At the PBEsol on HSE06 geometries level, the complex formed by Y on the Zr site and the O vacancy (Y_Zr–V_O) in zircon (ZrSiO₄) (charge 0, spin 1/2, about Cs symmetry, nucleus: Zr with 7 O at 2.08 to 2.25 Å, 3.14 Å from the atom with the most spin) (remark: this charge is never the stable one; the isotropic part lacks core polarization) shows an anisotropic component (A∥ − A_iso)/2 of the ⁹¹Zr hyperfine tensor of -3.31 MHz.
At the hybrid DFT (HSE06) level, Y on the Zr site (Y_Zr) in baddeleyite (ZrO₂) (charge +1, spin 1, about C1 symmetry, nucleus: Zr with 7 O at 2.09 to 2.17 Å, 2.17 Å from the atom with the most spin) (remark: a lower, rearranged state exists; the isotropic part lacks core polarization) shows an anisotropic component (A∥ − A_iso)/2 of the ⁹¹Zr hyperfine tensor of 0.22 MHz.
At the PBEsol on HSE06 geometries level, the complex formed by Zr on the Hf site and a N interstitial (Zr_Hf–Nᵢ) in monoclinic HfO₂ (charge 0, spin 1/2, about C1 symmetry, nucleus: Zr with 7 O at 2.05 to 2.32 Å and 1 N at 2.73 Å, part of the defect, 2.73 Å from the atom with the most spin) (remark: this charge is never the stable one; the isotropic part lacks core polarization) shows an anisotropic component (A∥ − A_iso)/2 of the ⁹¹Zr hyperfine tensor of -0.75 MHz.
At the DD-PBE0 on HSE06 geometries level, the complex formed by Al on the Zr site and Ta on the Hf site (Al_Zr–Ta_Hf) in HfZrO₄ (No. 7) (polar orthorhombic phase, Hf and Zr in alternate (001) planes, charge +1, spin 1/2, about C1 symmetry, nucleus: Zr with 7 O at 2.04 to 2.48 Å, 2.48 Å from the atom with the most spin) (remark: hardly checked against measurements for such a metal; a lower, rearranged state exists; the isotropic part lacks core polarization) shows an anisotropic component (A∥ − A_iso)/2 of the ⁹¹Zr hyperfine tensor of -0.32 MHz.
According to DD-PBE0 on HSE06 geometries, the complex formed by C on the N site and Zr on the Al site (C_N–Zr_Al) in AlN (charge -1, spin 1/2, about Cs symmetry, nucleus: Zr with 4 N at 2.09 to 2.78 Å and 1 C at 2.14 Å, part of the defect and with the most spin) (remark: hardly checked against measurements for such a metal; the orbital term is left out, and may be large; the isotropic part lacks core polarization) has an anisotropic component (A∥ − A_iso)/2 of the ⁹¹Zr hyperfine tensor of -13.0 MHz.